[r2SCAN meta-GGA] cubic ScZn3 [Fm-3m]: theoretical electronic band gap = 0.00 eV
[GW (G0W0 from r2SCAN)] tetragonal In2AlP3 [I-4m2]: theoretical electronic band gap = 2.20 eV
[HSE06 hybrid DFT] tetragonal BaCe2ZnS5 [I4/mcm]: theoretical electronic band gap = 2.21 eV
[HSE06 hybrid DFT] Ba3Ga2As4 [C2/c]: theoretical electronic band gap = 1.43 eV
[r2SCAN meta-GGA] tetragonal Mg3Ag2Ga [P4/mmm]: theoretical electronic band gap = 0.00 eV
[HSE06 hybrid DFT] monoclinic Ba2GdBiO6 [C2/m]: theoretical electronic band gap = 3.59 eV
[HSE06 hybrid DFT] monoclinic Pd4BiP [P21/m]: theoretical electronic band gap = 0.00 eV
[HSE06 hybrid DFT] CsNa2LaCl6 [R3]: theoretical electronic band gap = 6.57 eV
[r2SCAN meta-GGA] rhombohedral Ba12Ag6N [R-3]: theoretical electronic band gap = 0.00 eV
[HSE06 hybrid DFT] monoclinic BaCoSbO5 [C2/c]: theoretical electronic band gap = 2.94 eV
[HSE06 hybrid DFT] rhombohedral Cs2Rb2CdP2 [R-3m]: theoretical electronic band gap = 1.32 eV
[r2SCAN+U+rVV10] triclinic WSe6ICl6 [P-1]: theoretical electronic band gap = 1.06 eV
[HSE06 hybrid DFT] triclinic C12H11Br2NO2 [P-1]: theoretical electronic band gap = 2.86 eV
[HSE06 hybrid DFT] trigonal RbCdAsCl6 [P312]: theoretical electronic band gap = 4.47 eV
[HSE06 hybrid DFT] rhombohedral La2GeAt2 [R-3m]: theoretical electronic band gap = 0.67 eV
[HSE06 hybrid DFT] Pb4LaSb3O13 [R3m]: theoretical electronic band gap = 2.56 eV